Calculated properties

The recoil ejection of Br from the surface of Br/Si(100) at a coverage of 13.5 nm⁻² (substrate initially bare with p(2×2) buckled dimers) (single trajectory, topmost Br bonded to 1 surface Si atom and given 5.369 eV of kinetic energy along the outward normal, 1.18 nm² supercell, T = 0 K) was studied in r2SCAN molecular dynamics, where its local magnetic moment in the atomic spheres of the Br at 15.6 fs equals 0.00 μB, its local magnetic moment in the atomic spheres of the Br at 33.2 fs equals 0.00 μB, its local magnetic moment in the atomic spheres of the Br at 50.58 fs equals 0.00 μB, its local magnetic moment in the atomic spheres of the Br at 78.3 fs equals 0.00 μB, its local magnetic moment in the atomic spheres of the Br at 110.1 fs equals 0.40 μB and its local magnetic moment in the atomic spheres of the Br at 157.79 fs equals 0.50 μB.